## Be-doped BP (F-43m, 6.7×10²⁰ cm⁻³, 1.56% of B sites substituted), periodic array of neutral dopants, at the undoped r2SCAN lattice, no spin-orbit coupling
HSE06 on r2SCAN geometries results
remark: this method missed its lab check
calculated host band gap change from the same number of free holes alone (jellium countercharge, no dopant atoms): -0.015 eV
m*_opt (undoped host + jellium, same hole concentration): 0.394 m0
unscreened plasma energy of the undoped host at the same hole concentration with a jellium background: 1.53 eV

## hydroxyl-terminated MgO(111) (bridging OH, 13.1 nm⁻²), band of the O-H stretch of OH bonded to three Mg (9 modes per cell) at the reacting site before the step O-H* + Hf(NMe2)4 → O-Hf(NMe2)3* + HNMe2, 0.9 nm² cell
PBEsol results
average bond length for the stretching mode: 0.963 Å

## amorphous In-Ga oxide (In:Ga = 1:2), O atom (bonded to 2 In and 1 Ga; 3.59 Å from the defect) at an O vacancy (charge +2; the missing O was bonded to 2 In and 1 Ga; nearest metals Ga at 2.0 Å, In at 2.1 Å, In at 2.5 Å, In at 3.0 Å and In at 3.2 Å)
HSE06 on r2SCAN geometries results
remark: such values missed their lab check; a learned potential made the glass
¹⁷O QCC (C_Q): 5.42 MHz

## Si-N cleavage reaction in the SiN_x wet etch by aqueous H3PO4 (model cluster SiF3-NHSiH3), no further explicit waters, etchant at 1 mol/L, associative path
PBE0-D3(BJ)/SMD//B3LYP-D4 results
remark: this method missed its lab check; no saddle was found, so a constrained structure stands in for it
ΔG of TS1 for Si-O bond formation at 25 °C with respect to the separate reactants: 29.7 kJ mol⁻¹

## bare WC(0001), ending in W, ordered monolayer of the carboxylic acid C5H10O2 (R-COOH → RCOO* + ½ H2, R = butyl), 5.47 molecules per nm², 2 per cell
r2SCAN+rVV10 on rev-vdW-DF2 geometries results
remark: not checked against measurements; a carboxylate has bent over, and binds through its carbon too
average reaction energy per adsorbate (uncoated surface and gas as reference, negative = favourable): -2.42 eV

## short-circuited MoN(0001)/Pca2_1-Hf0.5Zr0.5O2(001)/MoN(0001) heterostructure with each electrode terminated by its Mo plane, 8 cation planes thick, ordered alloy, NiAs-type MoN strained to fit the film, abrupt single-domain model, polarization counted from cubic fluorite
RPBE on r2SCAN+rVV10 geometries results
remark: the same calculation in r2SCAN+rVV10 missed its lab check; the electrode is strained by up to 8.1%; includes any change in the interface's bonding
switching-induced shift of the electron injection barrier (P away from minus toward the electrode): -0.93 eV

## CH2CCHC adsorbed on N-precovered Ir(111) with 3.9 N atoms per nm², 1.03 nm² cell
optB88-vdW//rev-vdW-DF2 results
remark: the same calculation in rev-vdW-DF2 missed its lab check on clean surfaces
E_form using CH4 gas and H2 gas as references: 4.55 eV
change in adsorption energy relative to the clean surface (positive = weaker binding): 0.81 eV

## interstitial hydrogen in amorphous indium tungsten oxide (In:W = 5:1), mean over samples
HSE06 (relaxed in HSE06) results
remark: a learned potential made the glass; the activation energy is too high, to judge by measurements on In-Ga-Zn oxides
percolation barrier for migration, referenced to the deepest site, charge +1: 1.39 eV